First-principles data

## amorphous In-Ga-Zn oxide (In:Ga:Zn = 2:1:1), O atom (neighbours Ga at 1.85 Å (which has 4 O), Ga at 1.97 Å (5 O), In at 2.13 Å (6 O); 2.36 Å from the defect) at an O vacancy holding one H (charge +1; as H on metal; the missing O was bonded to 2 Ga and 1 Zn; nearest metals Ga at 1.9 Å, Zn at 1.9 Å, Ga at 2.4 Å, Ga at 2.4 Å and Ga at 3.4 Å)
HSE06 ΔSCF on r²SCAN geometries results
remark: not checked against measurements; a learned potential made the glass; without the cell's charged background, about 0.2 eV higher per unit of positive charge
O 1s XPS binding energy shift vs. the mean over O atoms in the defect-free film: 0.32 eV

## a-Al2O3/a-InGa3Zn2O8 stack, O atom (bonded to 2 Al at 1.70 to 1.81 Å with an angle of 156°; 4.7 Å from the defect's centre; 3.7 Å into the amorphous Al2O3 from the interface) at an O vacancy (charge 0; 5.2 Å into the amorphous Al2O3 from the interface) in a stack
PBEsol ΔSCF on HSE06 geometries results
remark: atoms' shifts narrowly missed their lab check; one small model of the interface; includes this model's interface dipole
O 1s core-level shift with respect to the mean binding energy in the interior of a-InGa3Zn2O8 without the defect: -1.21 eV
O 1s core-level shift in the initial-state approximation, relative to the average for atoms inside the amorphous InGa3Zn2O8 in the absence of the defect: -1.95 eV
screening contribution to the O 1s binding-energy shift with respect to the average inside the a-InGa3Zn2O8 without the defect: 0.74 eV